First-principles data

formula & method & work of separation W$_{sep}$ [J/m²] & shortest interfacial contact distance [angstrom] & Φ(film) − Φ(substrate) [eV] \\
\hline
I4/mmm Gd2BiO2(101) on Pnma NiSi(111) & r2SCAN+rVV10 & 1.61 & 2.00 & -0.514 \\